Computed values

We ran ωB97M-V//ωB97X-D3(BJ) on gaseous PtF2 (name: platinum difluoride) and found that its Pt 5d component of the MO hosting the attached electron after geometry relaxation of the anion is 80 %, its F 2p component of the MO hosting the attached electron after geometry relaxation of the anion is 20 % and its rms radius of the anion orbital holding the extra electron after geometry relaxation is 1.2 Å.